First-principles data

formula; system; method; remark; energy change of the conversion reaction [eV]
clean m-ZrO2(-111); reaction Zr* + 2 Ga(CH3)3(g) → [2 Ga in Zr's place, with 2 CH3 adsorbed]* + Zr(CH3)4(g) at a top Zr atom (originally bonded to 6 O), 1.33 nm² supercell; r2SCAN+rVV10; not checked against measurements; 3.16
amorphous HfO2 with an unpassivated surface; reaction Hf* + TaCl5(g) → [1 Ta in Hf's place, with 1 Cl adsorbed]* + HfCl4(g) at a top Hf atom (originally bonded to 5 O), 1.19 nm² supercell; r2SCAN+rVV10; "not checked against measurements; one patch of a glass that a learned potential made"; -1.19
clean wurtzite ZnO(10-10) surface; reaction Zn* + BBr3(g) → [1 B in Zn's place, with 1 Br adsorbed]* + ZnBr2(g) at a top Zn atom (originally bonded to 3 O), 1.34 nm² supercell; ωB97M-V//r2SCAN+rVV10; not checked against measurements; -4.14
clean MgO(100) surface; reaction Mg* + TiF4(g) → [1 Ti in Mg's place, with 2 F adsorbed]* + MgF2(g) at a top Mg atom (originally bonded to 5 O), 1.41 nm² supercell; rev-vdW-DF2//r2SCAN+rVV10; not checked against measurements; 0.97